Calculated properties

crystal & space group & theory & remark & ω$_{max}$(Γ) [1/cm] \\
\hline
TiMoWO9 & P4mm & SevenNet-l3i5 (machine-learned potential) & without LO-TO splitting & 888 \\
Hf2ZrCo9 & R-3m & PET-OMat-S (machine-learned potential) & without LO-TO splitting & 330 \\
YPdSi & P6$_{3}$/mmc & DFT-PBEsol & without LO-TO splitting & 316 \\
Cs$_{2}$PbHgCl$_{6}$ & Fm$\bar{3}$m & PET-MAD-S 1.6+D3(BJ) (machine-learned potential) & without LO-TO splitting & 281 \\